Crystal & Theory & Remark & Calculated Tauc gap [eV] \\
\hline
amorphous As17Ge16Se67 & r2SCAN with HSE06's shift & a learned potential made the glass; this method failed a lab check: Tauc gap, between like materials & 1.655 \\